First-principles data

Crystal  Symmetry  Method  Result
radium cerium manganese oxide RaCe₂Mn₂O₇  I4/mmm, tetragonal  r2SCAN+U  hyperbolic bandwidth 0.00 eV; mean imaginary part of the interband dielectric function from 800 to 2500 nm 4.6
Y5Ni19  R-3m  DFT-r2SCAN  mean Bader effective charge QB of Y 1.64 e; mean Bader effective charge QB of Ni -0.43 e
intermetallic Y₅NiIr₄  P4/mmm, tetragonal  DFT-r2SCAN  second-order elastic constant C11 163 GPa; second-order elastic constant C12 104 GPa; second-order elastic constant C13 102 GPa; second-order elastic constant C33 189 GPa; second-order elastic constant C44 52.7 GPa; second-order elastic constant C66 48.7 GPa
C₂₀H₁₁ClN₂O₃  P1̄, triclinic  r2SCAN+rVV10 shifted to the HSE06 gap  static refractive index n(0) 1.93; clamped-ion dielectric permittivity ε(∞) 3.72; n at 589 nm 1.97; birefringence in the long-wavelength limit 0.483; birefringence (λ = 589 nm) 0.628; photon energy at which the direct absorption coefficient reaches 1 μm⁻¹ 1.74 eV
ScWIr6  P4/mmm  DFT-r2SCAN  average QTAIM atomic volume of Sc 8.7 Å^3; average QTAIM atomic volume of W 11.9 Å^3; average QTAIM atomic volume of Ir 16.2 Å^3
calcium platinum tin antimonide Ca₂Pt₄Sn₃Sb  P4̄m2, tetragonal  DFT-r2SCAN  unscreened free-carrier plasma energy ħω_p 4.55 eV; lowest of the three principal unscreened plasma energies 2.17 eV; ħω of the lowest plasmon 11.94 eV; localised surface plasmon Q factor (−ε1/ε2) for 633 nm light 0.58; αs (opaque sample) 36 %; visible light transmittance of a 10 nm film 37 %
barium scandium palladium arsenide Ba₂ScPd₃As₄  P4̄m2, tetragonal  DFT-r2SCAN  second-order elastic constant C11 132 GPa; second-order elastic constant C12 49.1 GPa; second-order elastic constant C13 52.9 GPa; second-order elastic constant C33 97.0 GPa; second-order elastic constant C44 45.2 GPa; second-order elastic constant C66 27.4 GPa
thallium cadmium molybdenum fluoride Tl₂CdMoF₆  Fm3̄m, cubic  r2SCAN+U  4d orbital population per Mo atom (occupied states) 3.9; centre of gravity of the occupied Mo 4d states with respect to the Fermi energy -5.01 eV; 2p orbital population per F atom (occupied states) 5.6; centre of gravity of the occupied F 2p states with respect to the Fermi energy -7.06 eV